At the r²SCAN level, Si on Te's site in α-TeO2 [P41212] shows a minimum Si–O interatomic distance in charge state 0 of 1.61 Å, an off-center distance of the Si dopant, charge state 0 of 0.55 Å, a minimum Si–O interatomic distance in charge state -2 of 1.55 Å and an off-center distance of the Si dopant, charge state -2 of 0.51 Å. According to DD-RSH-CAM, Si on O's site in YAG (Y3Al5O12) [Ia-3d] has a minimum Si–O interatomic distance in charge state 0 of 1.84 Å, an off-center distance of the Si dopant, charge state 0 of 0.73 Å, a minimum Si–Al interatomic distance in charge state -2 of 2.20 Å and an off-center distance of the Si dopant, charge state -2 of 0.66 Å. At the HSE06 level, Si substituting for Li in LiNbO3-type TaLiO3 (remark: this charge state isn't settled) shows a minimum Si–O interatomic distance in charge state +3 of 1.79 Å, an off-center distance of the Si dopant, charge state +3 of 0.29 Å, a minimum Si–O interatomic distance in charge state +2 of 1.78 Å and an off-center distance of the Si dopant, charge state +2 of 0.30 Å. According to r²SCAN, Si on O's site in hexagonal La2O3 [P-3m1] (on the 2d site with 4 La + 3 O neighbours at a mean 2.60 Å) has a minimum Si–O interatomic distance in charge state +6 of 1.62 Å, an off-center distance of the Si dopant, charge state +6 of 0.80 Å, a minimum Si–O interatomic distance in charge state +4 of 1.70 Å, an off-center distance of the Si dopant, charge state +4 of 0.79 Å, a minimum Si–O interatomic distance in charge state 0 of 1.79 Å and an off-center distance of the Si dopant, charge state 0 of 1.22 Å. According to r²SCAN, Si substituting for Zr in rhombohedral TiZrPb2O6 [R3m] (remark: this charge state isn't settled) has a minimum Si–O interatomic distance in charge state -2 of 1.66 Å and an off-center distance of the Si dopant, charge state -2 of 0.77 Å. At the HSE06 level, Si substituting for Ta in B-Ta2O5 [C2/c] shows a minimum Si–O interatomic distance in charge state +3 of 1.62 Å, an off-center distance of the Si dopant, charge state +3 of 1.62 Å, a minimum Si–O interatomic distance in charge state -1 of 1.73 Å and an off-center distance of the Si dopant, charge state -1 of 0.15 Å. At the HSE06 level, Si substituting for O in cubic TiSrO3 (remark: the perfect host is probably unstable at 0 K; this charge state isn't settled) shows a minimum Si–O interatomic distance in charge state +6 of 1.62 Å, an off-center distance of the Si dopant, charge state +6 of 1.68 Å, a minimum Si–O interatomic distance in charge state +4 of 1.66 Å and an off-center distance of the Si dopant, charge state +4 of 0.92 Å.